formula  system  functional  isotropic ¹⁴N hyperfine coupling a [MHz]  axial ¹⁴N hyperfine coupling b (A∥ = a + 2b) [MHz]  quadrupole coupling eQVzz/h of ¹⁴N [MHz]  net spin on the atom (in its Voronoi cell) [electrons]
wurtzite aluminum nitride  yttrium–vacancy complex (Y(Al)–V(N)), charge 0, spin 1/2, about Cs symmetry, nucleus: N with 4 Al at 1.87 to 1.89 Å, 4.18 Å from the atom with the most spin, mean of 2 alike  PBEsol on HSE06 geometries  7.80  1.03  -0.07  0.021